{"compound": "tetragonal Ni-Al-Sn compound Ni9AlSn2", "space_group": "I4/mmm, #139", "system": "ordered I4/mmm structure with 67% unlike-atom pairs", "method": "DFT (r2SCAN)", "DOS within ~0.4 eV of E_F [states/eV per atom]": 0.681, "electron spin polarization in an energy window around E_F [%]": -29.43, "largest on-site spin moment [Bohr magnetons]": 0.231}
{"compound": "In4NPAs2", "space_group": "P3m1", "method": "DFT (PBEsol)", "E_form [eV/atom]": 0.00}
{"compound": "tetragonal Sc-Fe-Tl-Sn compound Sc2FeTl4Sn2", "space_group": "I4/mmm, #139", "system": "in the unit cell of Sc2FeAl4Sn2", "method": "DFT (r2SCAN)", "DOS within ~0.2 eV of E_F [states/eV per atom]": 0.378, "elastic constant C11 [GPa]": 242.8, "elastic constant C12 [GPa]": 113.1, "elastic constant C13 [GPa]": 150.0, "elastic constant C33 [GPa]": 298.1, "elastic constant C44 [GPa]": -83.34}
{"compound": "tetragonal As4Sc5Se", "space_group": "I4/m, #87", "method": "DFT (r2SCAN)", "a-axis length [angstrom]": 8.661, "lattice parameter c [angstrom]": 5.479, "density ρ [g/cc]": 4.876, "average nearest-neighbour interatomic distance [angstrom]": 2.705}
{"compound": "triclinic Ni2O10P2U", "space_group": "P-1, #2", "method": "DFT (r2SCAN)", "volume per atom [A^3/atom]": 12.4}
{"compound": "HfSnPt2S8", "space_group": "P2/m", "system": "+2% biaxial strain in the (001) plane", "method": "DFT (r2SCAN)", "DOS within ~0.4 eV of E_F [states/eV per atom]": 0.180}
{"compound": "hexagonal magnesium cadmium zinc selenide MgCdZnSe3", "space_group": "P63mc, #186", "system": "pressure: 6 GPa", "method": "DFT (r2SCAN)", "volume per atom [A^3/atom]": 23.7}
{"compound": "trigonal ordered Sc0.5In0.5N", "space_group": "P3m1, #156", "system": "-1.2% [0001] uniaxial strain", "method": "DFT (r2SCAN)", "average electron effective mass [m₀]": 0.22}
{"compound": "monoclinic beryllium silver tin telluride BeAg2SnTe4", "space_group": "C2, #5", "method": "DFT (PBEsol)", "volume per atom [A^3/atom]": 29.2}
{"compound": "orthorhombic aluminum zirconium oxide Al2ZrO5", "space_group": "Cmcm, #63", "method": "HISS", "volume per atom [A^3/atom]": 11.0}
{"compound": "tetragonal Li-Ag compound Li8Ag", "space_group": "I4/mmm, #139", "method": "DFT (r2SCAN)", "density ρ [g/cc]": 1.649, "average nearest-neighbour interatomic distance [angstrom]": 2.816, "a-axis length [angstrom]": 8.793, "lattice parameter c [angstrom]": 4.256, "mean Li-site bond distance (CN = 12) [angstrom]": 2.969}
{"compound": "orthorhombic barium tin oxide Ba3SnO4", "space_group": "Amm2, #38", "method": "DFT (r2SCAN)", "m_h* (harmonic average over directions) [m₀]": 0.735, "50th-percentile optical transition energy [eV]": 7.114}